Calculations on the gas-phase reaction InMe2(nBu) → InMe2 + nBu with ωB97M(2)//PBE0-D3(BJ) (remark: not checked against measurements) yield a bond dissociation enthalpy at 298 K of 255.1 kJ/mol.
Calculations on the gas-phase reaction Ru(chd)(CO)2 + Si(OH)(NH2)3 → RuH(OSi(NH2)3)(chd)(CO)2 (second reactant: a molecular model of a silanol on nitride; surface modeled: silicon nitride; chd: 1,3-cyclohexadiene) with PBE0-D3(BJ)//ωB97X-D3(BJ) (remark: not checked against measurements; part of the path wasn't followed, so the barrier may be higher) yield an activation enthalpy at 298 K (from separated reactants, singlet path) of 84.4 kJ/mol.
Calculations on a single Co adatom on Si(111), with one H on each top Si atom with r2SCAN+rVV10 (remark: the adatom is metastable, as it's lower once it enters or rearranges the surface; it lies within the top layers, so is no ordinary adatom) yield a distance to the nearest Si atom (at its lowest site) of 2.31 Å, a height above the clean surface's outermost atom (at its lowest site) of -1.83 Å and a magnitude of its Hirshfeld spin moment (at its lowest site) of 1.10 μB.
With r2SCAN on r2SCAN+rVV10 geometries, we obtain for a Cl atom (bonded to As; one of 3 alike) of gaseous arsenic trichloride (AsCl3) (free molecule) a Bader charge of Cl (ground state) of -0.44 e and a Bader charge of Cl (with the core hole, counting its charge) of 0.17 e.
With r2SCAN+rVV10, we obtain for C_i (intralayer) in free-standing monolayer 1T-HfS$_2$ (remark: the same atoms are lower as another defect; not checked against measurements) a formation energy when neutral (from graphite) of 4.19 eV.
With CCSD(T)//ωB97X-D3(BJ), we obtain for the reaction BBrI$_2$(g) + e⁻ → BI$_2$(g) + Br⁻(g) (remark: not checked against measurements) a thermochemical threshold energy at 0 K of 0.83 eV.
With r2SCAN+rVV10, we obtain for pyridine* on clean Pd(111) (not dissociated, surface concentration 0.95E14 cm-2) (remark: this method missed its lab check) an adsorption energy (negative if bound) of -2.28 eV.
With PBE0-D3(BJ) on r2SCAN+rVV10 geometries, we obtain for the reaction Si-O + H2O → Si-OH + H-O of one molecule with one Si-O bond in amorphous SiOₓ with x = 1.75 (modelled as Si40O70) (at one 1.64 Å bond picked for a low transition state and for a low product, with the attacked Si bonded to 3 O and 1 Si, and the leaving O to 2 Si at an angle of 139° to the bond) (remark: barely checked against measurements; the glass is a bond-switching model; probably about 0.2 eV too low, to judge by coupled cluster on molecules) a transition-state energy (relative to the free gas and the empty glass) of 0.50 eV and an activation barrier (from the molecule's lowest state beside the bond) of 0.86 eV.
Calculations on the reaction [C5H4N]* + MoO2Cl2 → Cl* + [C5H4N]MoO2Cl* at a full inhibitor layer of pyridine (bound by pyridine → C5H4N* + ½ H2; 4.5 per nm²) on pristine TiN(100) (lateral cell area 1.78 nm², under 10 Pa of gas) with transition-state theory on rev-vdW-DF2//r2SCAN+rVV10 (remark: not checked against measurements; from a constrained structure, not a true saddle; the adsorbed precursor is ionized, so this holds only at about one per cell; the product can fall back, so it assumes a further step that takes 1 s; the top may be a constrained point on the way into the layer; with estimated vibrations) yield a log10 of the net rate per site in s⁻¹, ignoring competing reactions (250 °C) of -23.6, a log10 of the net rate per site in s⁻¹, ignoring competing reactions (400 °C) of -21.5 and a log10 of the net rate per site in s⁻¹, ignoring competing reactions (550 °C) of -20.2.
With LC-ωPBE-D3(BJ)/SMD//B3LYP-D4, we obtain for the aqueous-phase oxidation of SiH(GeH$_3$)(SiH$_3$)-GeH$_3$ (a model cluster for SiGe) with H$_2$O$_2$ at the Si-Ge bond (with 3 extra water molecules treated explicitly, 1 mol L⁻¹ etchant, oxidation via a multistep mechanism) (remark: this method missed its lab check; in ωB97M-V/SMD it lies below a neighboring minimum, so is no barrier from that side) a Gibbs energy of the first transition state relative to the separated reactants (Si-O forms and 2 H transfers, 25 °C) of 112.0 kJ/mol.
Calculations on a Si atom (bonded to 3 Si at 2.31 to 2.40 Å; 0.0 Å from the defect's centre; 0.7 Å into the Si from the interface) at a Si dangling bond (backed by three Si, a centre of the Pb family) (charge -1; 0.7 Å into the Si from the interface) in a stack of SiO2 on Si(001) under 1.5% biaxial tension with r2SCAN ΔSCF on HSE06 geometries (remark: atoms' shifts narrowly missed their lab check; one small model of the interface; the frozen core made Si's shifts 12% too large in test molecules) yield a core-level Si 2p binding-energy shift (relative to the mean line inside the Si without the defect) of -1.56 eV.
With optB88-vdW//rev-vdW-DF2, we obtain for the reaction CCHCHCHCHC* → CCHCHCCHC* + H* on Si-terminated C54-TiSi2(111) (remark: not checked against measurements; the surface itself rearranges) a reaction energy (each species adsorbed separately) of 0.03 eV.
Calculations on the surface reaction Al(CH$_3$)Cl_ads → AlCl_ads + CH$_3$_ads over Mo(110) with optB88-vdW//rev-vdW-DF2 (remark: the same calculation in rev-vdW-DF2 missed its lab check; a pose with a barely broken bond is lower) yield an activation barrier from the adsorbed reactant of 0.31 eV.
Calculations on a Ga atom (bonded to 4 O; 2.43 Å from the defect) at an O vacancy holding one H (charge +1; as H on metal; the missing O was bonded to 1 In and 2 Ga; nearest metals In at 1.9 Å, Ga at 2.4 Å, Ga at 2.7 Å, Zn at 3.2 Å and Zn at 3.3 Å) in amorphous In-Ga-Zn oxide (In:Ga:Zn = 2:1:1) with r2SCAN (remark: not checked against measurements; a learned potential made the glass; without the cell's charged background, about 0.2 eV higher per unit of positive charge; with the core hole its sign may differ) yield an initial-state Ga 1s binding-energy shift (relative to its element's mean in the defect-free film) of 0.29 eV and an initial-state Ga 1s binding-energy shift (relative to the same atom without the defect) of 0.27 eV.
With PBEsol with a finer k-mesh on r2SCAN+rVV10 geometries, we obtain for a shorted capacitor of wurtzite AlN (0001) between RuAl(110) electrodes (8 cation planes thick, CsCl-type RuAl strained to fit the film, abrupt single-domain model) (remark: the same calculation in HSE06 missed its lab check; the electrode is strained by up to 6.2%; an electrode reconstructed) an electron barrier (interface that the polarization points away from) of 2.21 eV, an electron barrier (interface that the polarization points toward) of 2.50 eV, a hole barrier (interface that the polarization points away from) of 2.02 eV and a hole barrier (interface that the polarization points toward) of 1.73 eV.
With r2SCAN on HSE06 geometries, we obtain for N on O's site in HfZrO4 [Pc] (polar orthorhombic phase, Hf and Zr in alternate (001) planes, charge +2, spin 1/2, on the O site with 2 Hf and 1 Zr at a mean 2.11 Å, about C1 symmetry, nucleus: Hf with 7 O at 2.07 to 2.28 Å, 3.1 Å from the atom with the most spin) a net spin on the atom (in its Voronoi cell) of 0.009 electrons.
With r2SCAN, we obtain for wurtzite AlN doped with 33.3% Gd on the cation sites ((0001) film biaxially strained by +3%, one Al$_{32}$Gd$_{16}$N$_{48}$ SQS, P reversal in 48 f.u., lowest path found, path unconstrained) (remark: not checked against measurements) a switching barrier of 27.9 meV per formula unit.
Calculations on the reaction [CH3O3S]* + MoCl5 → Cl* + [CH3O3S]MoCl4* at a full inhibitor layer of methanesulfonic acid (bound by MeSO3H → CH3SO3* + ½ H2; 6.1 per nm²), less one molecule per cell, on bare W(110) slab (1.48 nm² supercell) with rev-vdW-DF2//r2SCAN+rVV10 (remark: not checked against measurements; the reference layer relaxed to a lower form) yield a transition-state energy (relative to the separated reactants) of 0.34 eV, an activation barrier (from the adsorbed state) of 2.21 eV and a reaction energy (from the separated reactants to the adsorbed products) of -0.15 eV.
Calculations on a Ga atom (bonded to 4 O at 1.82 to 1.87 Å) (the higher in coupling of 2 such) in a-InGaZnO (In:Ga:Zn = 2:2:1) (no defects, quench #8) with r2SCAN with semicore states (remark: such values missed their lab check; a learned potential made the glass) yield a quadrupole coupling C_Q of ⁷¹Ga of 21.0 MHz.
Experimentally, MoP (P-6m2) has a = 3.23 Å (hP2). Calculations on WC-type molybdenum phosphide with RPBE yield a lattice constant a of 3.257 Å and a lattice constant c of 3.2063 Å.
With scalar-relativistic Hartree-Fock, we obtain for an isolated pair of neutral Mn and Ba atoms (lowest electronic state found, relative to the separate atoms) (remark: not checked against measurements) an interaction energy (0.7 Å apart) of 669.1 eV, an interaction energy (0.8 Å apart) of 418.2 eV, an interaction energy (0.9 Å apart) of 262.0 eV, an interaction energy (1 Å apart) of 165.7 eV, an interaction energy (1.1 Å apart) of 108.6 eV and an interaction energy (1.2 Å apart) of 73.79 eV.
Calculations on a free-standing (001) film of 5 cation layers cut from α-PbO2-type (Pbcn) GeO2 (indexed on a 4.3 × 5.3 × 4.8 Å cell, bare) with one-shot HSE06 on r2SCAN+rVV10 orbitals and geometries (remark: not checked against measurements; the k-mesh can miss a band edge) yield an electron affinity (from the bulk band edge, mean of both faces) of 5.96 eV.
Calculations on bulk solid SiH$_3$I (molecular crystal, sp. gr. P21/c, Z(primitive) = 4) with rev-vdW-DF2 (remark: this method missed its lab check on differences between like compounds; probably too high, as the crystal has no thermal expansion or disorder) yield a sublimation entropy at 298 K and 1 bar of 149 J/(mol K).
Calculations on Ge replacing Si (GeSi) in β-silicon nitride (orientationally averaged, 1×10²⁰ cm⁻³ defects in the -2 charge state, Ge displaced on relaxation into an interstitial–vacancy-like pair, without phonon–carrier scattering) with r2SCAN + T-matrix and Boltzmann transport (remark: this method missed its lab check on dopants that give free carriers; the defect's scattering is probably a little low; may not be converged in the phonon mesh; this method makes the pure crystal's conductivity far too high) yield a lattice thermal conductivity at 300 K (free paths limited by boundaries to 20 nm) of 16.3 W/(m K), a lattice thermal conductivity at 300 K (free paths limited by boundaries to 100 nm) of 29.2 W/(m K) and a lattice thermal conductivity at 300 K (free paths limited by boundaries to 1000 nm) of 48.8 W/(m K).
With transition-state theory on optB88-vdW//r2SCAN+rVV10 (no better than guessing on published processes), we obtain for the initial uptake of RuO4 after the inhibitor butyl(dimethylamino)dimethylsilane (100 Pa; a layer with a one-molecule gap in each cell wherever it stays) on bare TiN(100) against amorphous SiO$_2$ terminated by 4.1 OH per nm² (10 Pa precursor partial pressure) (remark: r2SCAN+rVV10 missed its lab check on sticking probabilities; first steps on ideal surfaces, not a film's selectivity; one patch of a glass that a learned potential made; the limits are for a further step that takes 1 s or no time; the slab has a lower form; this approach missed its lab check on selectivity; uptake on SiO2 may be too high; uptake on TiN(100) may be too high) a lower limit of log10 of the uptake rate on TiN(100) over that on SiO2 (350 °C) of 7.7 and a upper limit of log10 of the uptake rate on TiN(100) over that on SiO2 (350 °C) of 9.6.
Calculations on polar Pca2₁ ZrO$_2$ with cation-site Nb and anion-site N fractions of 3.12% and 1.56% respectively (no applied stress, one quasirandom Zr$_{31}$NbO$_{63}$N supercell, lowest-energy route found for polarity inversion of 32 f.u., path unconstrained) with LDA (remark: not checked against measurements; its saddle is one of uniform reversal) yield a switching barrier of 35.4 meV per formula unit.
Calculations on the reaction Ge-S + HF → Ge-F + H-S of one molecule with one Ge-S bond in GeS$_2$ glass (for one 2.25 Å Ge–S bond chosen for its low-energy transition state, attacked Ge coordinated by 4 S, leaving S by 2 Ge, Ge–S–Ge angle 104°) with r2SCAN+rVV10 (remark: a learned potential made the glass; other bonds change too; the highest of 2 saddles; rough, as the saddle's unstable mode wasn't resolved; includes a lasting rearrangement of the glass; a higher saddle may lie on the way) yield a zero-point correction to the transition-state energy (relative to the free gas and the empty glass) of 0.04 eV.
With r2SCAN, we obtain for polar orthorhombic (Pca21) HfO2 with Ta on 3.12% of the cation sites and N on 1.56% of the anion sites (stress-free, one quasi-random Hf31TaO63N cell, single domain, axis 1 the long one and 3 along the polarization as counted from fluorite) (remark: not checked against measurements) an elastic constant C11 of 385 GPa, an elastic constant C22 of 419 GPa, an elastic constant C33 of 415 GPa, an elastic constant C23 of 134 GPa, an elastic constant C13 of 110 GPa and an elastic constant C12 of 145 GPa.
With B2GP-PLYP-D3(BJ)//ωB97X-D3(BJ), we obtain for the gas-phase dissociative ionization e⁻ + tfac → CH3C(O)CHCO⁺ + CF3 + 2 e⁻ (parent molecule: the neutral radical of the trifluoroacetylacetonato ligand) (remark: not checked against measurements) a thermochemical threshold energy at 0 K of 10.52 eV.
Calculations on the gas-phase dissociative ionization e⁻ + AlH2(NH3) → AlH2 + NH3⁺ + 2 e⁻ with r2SCAN-D4//ωB97X-D3(BJ) (remark: not checked against measurements) yield a thermochemical threshold energy at 0 K of 10.97 eV.
With r2SCAN, we obtain for nitrogen-doped 3C-SiC (F-43m) with [N_Si] = 4.5×10²⁰ cm⁻³ (0.926% of that sublattice) (regular array of uncharged dopant atoms, r2SCAN-optimized cell of the undoped host, site point group 3m, spin-orbit effects omitted) (remark: not checked against measurements) a calculated mean energy of the majority-spin impurity band in the gap (above the valence band edge) of 0.98 eV, a calculated bottom of the majority-spin impurity band in the gap (above the valence band edge) of 0.93 eV, a calculated top of the majority-spin impurity band in the gap (above the valence band edge) of 1.00 eV, a filling of the majority-spin impurity band in the gap of 100 %, a share on N of the majority-spin impurity band in the gap of 36 % and a share on N's neighbors of the majority-spin impurity band in the gap of 31 %.
With ωB97M-V//ωB97X-D3(BJ), we obtain for the gas-phase dissociation TiCl2(NEt2)⁻ → TiCl2 + NEt2⁻ (remark: not checked against measurements) a dissociation energy at 0 K of 4.00 eV.